Simulation summary

Crystal, Space group, Case, Method, Theoretical minimum direct energy gap [eV], measured
rhombohedral BiAlF6, #148, at 8 GPa, DD-r2SCANH+SOC, 8.312, -
rhombohedral TlBiSTe, #160, on the lattice of KBiSTe, DD-RSH-CAM, 0.923, -
HfSe3, P21/m, -, MS-B86bl, 0.812, -
cubic AuBC4N4, #215, -, MS2, 4.203, -
thortveitite-type indium digermanate, -, +3.6% shear strain between [100] and [010], SCAN+rVV10, 2.619, unstrained In2Ge2O7 (C2/m): band gap = 4.43 eV
monoclinic TlNbOBr4, #5, at 4 GPa, RS-DDH, 1.973, -
10H-ZnS, P63mc, -2.4% biaxial strain in the (0001) plane, GGA-PBEsol, 2.109, "unstrained ZnS (zincblende, F-43m): band gap = 3.66 eV (300 K, direct)"
cubic HgInBr, #216, -, B1WC, 2.820, -
tetragonal cesium metaniobate (CsNbO3), #99, -, TASK, 3.593, -
orthorhombic FrK4Br5, #71, +1.2% uniaxial strain along [010], HSE, 5.272, -
monoclinic Pb3ZnSeTe3, #8, on the lattice of Cd3ZnSeTe3, vdW-DF3-opt2, 0.577, -
rhombohedral CsNa2LaI6, #146, -, HSE, 4.506, -